We ran PET-MAD-S 1.6 (machine-learned potential) on rhombohedral GaCdF6 (space group No. 148) and found that its atomic volume is 13.1 Å³ per atom.
When tetragonal Cu3CaSi (space group No. 107) is calculated with r²SCAN, the volumetric mass density is 5.306 g cm⁻³, the average nearest-neighbor distance is 2.469 Å and the mean radius of the first coordination shell around the copper site is 2.323 Å.
We ran r²SCAN on triclinic RuLiCl6 (space group No. 2) (remark: doubtful) and found that its me* is 1.34 m_e.
We ran mBEEF on triclinic InAuNiPd (space group No. 2) and found that its computed energy band gap is 0.00 eV.
When trigonal Bi2CaO6 (space group No. 162) (biaxially strained by -0.5% in the (0001) plane) is calculated with MACE-MPA-0 (machine-learned potential), the energy difference ΔE with respect to the unstrained lattice is 0.554 meV atom⁻¹ and the mean in-plane stress σ∥ (positive = tensile) is -1.157 GPa.
We ran r2SCAN+rVV10 on rhombohedral ordered Ga0.6Al0.4P (space group No. 160) and found that its computed Eg (direct) is 2.292 eV.
We ran r²SCAN on rhombohedral TiHfMg2O6 (space group No. 146) ([0001] axis strained uniaxially by -1.5%) and found that its static k value is 20.6.
We ran LDA on cubic RhPtMnHf (space group No. 216) and found that its DOS within ~0.2 eV of EF is 0.822 states/eV per atom, its mean magnitude of the group velocity on the Fermi surface is 4.270 10⁵ m/s, its spin polarization near the Fermi level is -29.22 % and its largest on-site spin moment is 3.565 μB.
We ran r²SCAN on Ca2ZnAsSb (space group Cmc21) and found that its atomic volume is 26.1 Å³ per atom.
When rhombohedral Zr2B (space group No. 160) is calculated with MACE-MPA-0 (machine-learned potential), the ΔEf is -0.47 eV atom⁻¹.
When triclinic In4Al2ZnMgSr4 (space group No. 1) is calculated with r2SCAN+D3(BJ), the ΔEf is -0.44 eV atom⁻¹.
When tetragonal Pd2TiTa (space group No. 99) is calculated with r²SCAN, the atomic volume is 16.0 Å³ per atom.
We ran HSE06 on cubic Rb3SO4F (space group No. 215) and found that its computed Eg (direct) is 6.358 eV.
When tetragonal Zn5OSe4 (space group No. 119) is calculated with MACE-MPA-0+D3(BJ) (machine-learned potential), the atomic volume is 20.1 Å³ per atom.
When MgAl2TiO6 (space group R3) is calculated with PBEsol+DMFT, the maximum long-time d-shell magnetic moment in the paramagnetic phase is 0.000 μB and the largest instantaneous d-electron local moment is 1.156 μB.
When In5P3Sb2 (space group R3m) is calculated with optB88-vdW, the atomic volume is 30.7 Å³ per atom.
We ran MACE-MPA-0 (machine-learned potential) on cubic AgCu5 (space group No. 216) and found that its ΔEf is 0.12 eV atom⁻¹.
When monoclinic LaBa3O4 (space group No. 12) (biaxially strained by -1.5% in the (001) plane) is calculated with r²SCAN (remark: without LO-TO splitting), the top zone-centre optical mode is 372 cm^-1.
We ran PBEsol on triclinic Li4Si2SeS5 (space group No. 1) and found that its Voigt–Reuss–Hill shear modulus is 15.29 GPa, its Hill Young's modulus EH is 40.15 GPa, its Γ-point frequency of the computational cell's topmost phonon branch is 582.8 cm^-1, its mixing energy relative to Li2SiSe3 and Li2SiS3 in the Cc structure is -3.066 meV atom⁻¹, its Poisson's ratio νH in the Hill approximation is 0.313 and its longitudinal wave velocity of the polycrystalline aggregate is 4.981 km/s.
When tetragonal Co2La2GeSi (space group No. 99) is calculated with PBEsol, the elastic constant C13 is 42.18 GPa, the elastic constant C33 is 70.15 GPa, the elastic constant C44 is 23.30 GPa, the largest on-site spin moment is 0.403 μB, the Poisson's ratio νH in the Hill approximation is 0.274 and the longitudinal wave velocity of the polycrystalline aggregate is 3.951 km/s.
When tetragonal AlFeLa2O6 (space group No. 87) (biaxially strained by +3% in the (001) plane) is calculated with HLE17 (remark: not the ground state), the largest on-site spin moment is 0.963 μB.
We ran r²SCAN on wurtzite aluminum monophosphide (space group No. 186) (biaxially strained by -1.6% in the (0001) plane) (remark: without LO-TO splitting) and found that its top zone-centre optical mode is 454 cm^-1.
When cubic CdPdRhSc (space group No. 216) is calculated with PET-OMat-S (machine-learned potential), the frequency of the lowest Γ-point optical mode (negative values denote imaginary frequencies) is 128.5 cm^-1.
When SrPdH4 (space group Immm) is calculated with r²SCAN, the reciprocal of the direction-averaged inverse hole effective mass is 0.724 m_e.